When WLuN3 (No. 12) (temperature: 300, grain: 50) is calculated with Boltzmann equation in PET-MAD, on a structure that the potential relaxed and DFT didn't, the share of the lattice thermal conductivity that is tunnelling between modes at 300 K by the Boltzmann equation in a learned potential is 3 %, the share of the heat-carrying phonons' scattering that is by four-phonon collisions at 300 K by the Boltzmann equation in a learned potential is 5 %, the free path beyond which half of the heat is carried at 300 K by the Boltzmann equation in a learned potential is 24.3 nm and the mean lattice thermal conductivity in grains of 50 nm at 300 K by the Boltzmann equation in a learned potential is 3.94 W/(m K).

We ran Boltzmann equation in PET-MAD, on a structure that the potential relaxed and DFT didn't on SrPtRh2O6 (Cmcm) (temperature: 300) and found that its share of the lattice thermal conductivity that is tunnelling between modes at 300 K by the Boltzmann equation in a learned potential is 1 %, its share of the heat-carrying phonons' scattering that is by four-phonon collisions at 300 K by the Boltzmann equation in a learned potential is 5 % and its free path beyond which half of the heat is carried at 300 K by the Boltzmann equation in a learned potential is 51.8 nm.